## LiMgPtCd (space group F4̄3m, cubic)
r2SCAN+rVV10 results
calculated density: 8.82 g/cm^3
energy above the convex hull of competing phases: 91 meV per atom
cohesive energy of the solid: 3.19 eV per atom
N(E_F): 0.29 per eV per atom